Calculated properties

compound & space group & functional & calculated band gap E$_{g}$ [eV] \\
\hline
monoclinic ZrWSn$_{2}$Se$_{8}$ & C2/m, monoclinic & DFT (LDA) & 0.0 \\